Computed values

- beta-Si3N4 in P63/m, Ag on Si's site, in its lowest form at each charge: hybrid DFT (HSE06) (remark: not checked against measurements) relaxation volume for q = -2, E_F at the VBM 14.6 Å³, relaxation volume ΔV_rel of the -2 charge state, Fermi energy at the conduction band edge 10.1 Å³
- ZrHfO4 in #7, V_{Hf}, ordered alloy, lowest-energy configuration for each charge state: DFT (r2SCAN) (remark: not checked against measurements) relaxation volume for q = -4, E_F at the VBM 10.7 Å³, relaxation volume ΔV_rel of the -4 charge state, Fermi energy at the conduction band edge 2.3 Å³, biaxial strain coefficient of the formation energy ((001) plane, tensile strain positive) in charge state -4, Fermi energy at the valence-band maximum -128 meV/%, ∂E_form/∂ε for [100] uniaxial loading with free lateral relaxation, tensile strain positive, charge -4, Fermi energy at the VBM 37 meV/%
- W in #229, Pd_{W}: DFT (r2SCAN) (remark: the same calculation in PBEsol missed its lab check) relaxation volume ΔV_rel -0.6 Å³, strain derivative of the formation energy under tensile biaxial strain in the (110) plane 14 meV/%, dE_f/dε (uniaxial stress ∥ [100], tensile ε > 0) 6 meV/%
- alpha-Ti, Ge_{Ti}-V_{Ti} pair, in the energetically most favorable arrangement on its migration route: DFT (PBEsol) (remark: a rival form or path lies close; this method missed its lab check) relaxation volume ΔV_rel -11.3 Å³